Calculated properties

Q: What does revTPSS give for V3Ti2Ge3 [P63/mcm] (on the lattice of Hf3Ti2Ge3)?
A: The DOS within ~0.4 eV of EF is 0.871 states/eV per atom, the spin polarization near EF is 11.55 % and the maximum local spin moment is 1.068 μB.

Task: estimate the LDA result for Sn2CGe [#156].
Answer: lowest optical phonon frequency at Γ (imaginary shown as negative) 52.90 cm-1

Q: What does rSCAN give for CrInCN [#123] (on the lattice of InTiCN)?
A: The net magnetic moment μ is 0.6 μ_B/atom.

Task: estimate the PBE result for WP [P-6m2].
Answer: DOS within ~0.2 eV of EF 0.400 states/eV per atom and average Fermi velocity 6.565 10⁵ m/s

When LiTaO3 (R3c) is measured, the smallest direct gap is 4.9 eV (298 K).
Task: estimate the PBEsol result for lithium metatantalate [#62].
Answer: calculated min. direct gap 2.570 eV

Q: What does PET-OMAD-S (machine-learned potential) give for PbSiGe2 [#160]?
A: The C44 is 18.67 GPa.

Q: What does PBE+D3(BJ) give for ordered HfPtS0.5Se3.5 [#156]?
A: The cell parameter a is 3.704 Å, the c is 22.39 Å, the ρ_calc is 8.313 g cm⁻³, the mean nearest-neighbour distance is 2.570 Å, the distance from selenium to the closest atom in its first coordination shell is 2.509 Å and the largest Se–ligand distance in the first coordination shell is 2.680 Å.

Q: What does r2SCAN give for NiTi7Si8 [#6]?
A: The heat of formation is -0.7 eV atom⁻¹.

Task: estimate the PET-OMAD-S+D3(BJ) (machine-learned potential) result for ordered GaTe0.25Se0.25S0.5 [#156].
Answer: modulus of rigidity (Hill average) 25.66 GPa, aggregate Young's modulus Y (VRH) 62.94 GPa, C11 93.97 GPa, C12 27.17 GPa, C13 14.33 GPa and C33 58.63 GPa

Task: estimate the PET-OMat-S (machine-learned potential) result for ZrTaInC [P-6m2].
Answer: modulus of rigidity (Hill average) 81.93 GPa, aggregate Young's modulus Y (VRH) 204.7 GPa, C11 240.8 GPa, C12 73.45 GPa, C13 87.90 GPa and C33 246.3 GPa

Task: estimate the PBEsol result for TaTi2Hf2N5 [#44].
Answer: DOS within ~0.2 eV of EF 0.411 states/eV per atom

Q: What does HSE06+D3(BJ) give for PtRhCs4F12 [#164]?
A: The maximum local spin moment is 0.647 μB.

Q: What does HSE06 give for TiPbO4 [#65] (-1.2% biaxial strain in the (001) plane)?
A: The calculated band gap Eg is 2.5 eV.

Q: What does PBE0@PBE give for ordered Mg0.25Cd0.25Zn0.5O [#156] (+2.25% biaxial strain in the (0001) plane)?
A: The calculated band gap Eg is 2.2 eV.

Q: What does PBE give for Sr2Ta2O7 [Fd-3m]?
A: The hole eff. mass (directional harmonic avg.) is 1.373 m_0.

Q: What does HSE06 give for ordered SrZr0.5Ti0.5O3 [#99]?
A: The calculated band gap Eg is 3.4 eV.

Task: estimate the PBEsol result for FePtNi6 [P4/mmm] (+3% uniaxial strain along [100]).
Answer: DOS within ~0.2 eV of EF 1.270 states/eV per atom, spin polarization near EF -62.19 %, maximum local spin moment 2.803 μB, strain energy Es 5.549 meV atom⁻¹ and uniaxial stress (tension positive) 5.453 GPa

Q: What does PET-OMat-S (machine-learned potential) give for Ga4Cr [#71] (remark: not the ground state)?
A: The volume is 18 Å3/atom.

Task: estimate the PBEsol result for Sn2Mo3Hf3 [#155].
Answer: volume 18 Å3/atom

Q: What does vdW-DF give for La2CoSiO6 [P4/mmm]?
A: The DOS within ~0.2 eV of EF is 0.215 states/eV per atom and the spin polarization near EF is -73.35 %.

Task: estimate the r²SCAN+rVV10 result for a 2D form of ordered ZrS1.5Se0.5 (on the lattice of Sn2S3Se).
Answer: EA 5.3 eV

Q: What does LDA give for Ni3Cu3Al2 [Pmm2] (on the lattice of Ni3Cu3Sn2)?
A: The DOS within ~0.2 eV of EF is 0.546 states/eV per atom.

Q: What does HSE06@PBE give for a 2D form of GaAsP2 (+1.5% uniaxial strain along a shortest lattice vector)?
A: The calculated min. direct gap is 1.173 eV.

Task: estimate the r²SCAN+rVV10 result for AlAg6As [#25].
Answer: DOS within ~0.2 eV of EF 0.259 states/eV per atom

Task: estimate the PBE result for Sr3V4In [I4/mcm].
Answer: net magnetic moment μ 0.0 μ_B/atom

Task: estimate the PBEsol result for LaYSe3 [P3m1] (on the lattice of LaYS3).
Answer: mean nearest-neighbour distance 2.790 Å and average distance from the Se site to its first coordination shell 3.087 Å

Task: estimate the r2SCAN result for double perovskite InAgCs2F6 (-1.5% uniaxial strain along [001]).
Answer: conduction-band effective mass 0.45 m_0

Task: estimate the PBEsol result for Si2GeO6 [#21].
Answer: volume 15 Å3/atom

Q: What does r2SCAN give for zinc tin nitride [#46]?
A: The volume is 17 Å3/atom.

Task: estimate the PBE result for ordered Hf0.25Ti0.75Si [#25].
Answer: heat of formation -0.5 eV atom⁻¹

Task: estimate the PBEsol result for CuGa2O4 [Fd-3m] (on the lattice of CuRh2O4).
Answer: net magnetic moment μ 0.1 μ_B/atom

Q: What does PBE+D3(BJ) give for ordered In0.75Ga0.25Te0.5Se0.5 [#156] (-1.2% biaxial strain in the (0001) plane)?
A: The volume is 30 Å3/atom.